Simulation summary

[transition-state theory on HSE06-D3(BJ)//r2SCAN+rVV10] Cl-covered Si(111), reaction GeH4(g) + Cl* → H* + GeH3Cl(g) (exchange with a surface group; the two bonds swap partners) at a surface Si atom, 1.15 nm² cell (remark: not checked against measurements): log rate (base 10, s⁻¹ per free site) with the gas at 1 Torr as the initial state, at 400 °C = -12.6, log rate (base 10, s⁻¹ per free site) with the gas at 1 Torr as the initial state, at 600 °C = -9.1, log rate (base 10, s⁻¹ per free site) with the gas at 1 Torr as the initial state, at 800 °C = -6.8, log rate (base 10, s⁻¹ per free site) with the gas at 1 Torr as the initial state, at 1000 °C = -5.3
[transition-state theory on RPBE//r2SCAN+rVV10] amorphous SiO₂ with a surface OH density of 4.1 nm⁻², etch step (*O)2SiF2 + H(g) → (*O)SiF2• + *OH (H• breaking the Si-O back bond, from the O side; once the site has reacted with 1 HF), site with one Si initially coordinated to two F (1.57, 1.58 Å) and two O (1.60, 1.61 Å), cleavage of its 1.61 Å bond, 1.45 nm² surface cell (remark: r2SCAN+rVV10 missed its lab check on barriers; a lower path may exist; one patch of a glass that a learned potential made; one site of one small amorphous model; semilocal DFT tends to lower or remove radicals' barriers; the surface is metastable, as it has a lower form): log10 of the rate of passage through the TS in s⁻¹ per free site from the gas-phase reactant at 1 Torr and 25 °C = -20.3, log10 of the rate of passage through the TS in s⁻¹ per free site from the gas-phase reactant at 1 Torr and 250 °C = -9.4, log10 of the rate of passage through the TS in s⁻¹ per free site from the gas-phase reactant at 1 Torr and 600 °C = -3.7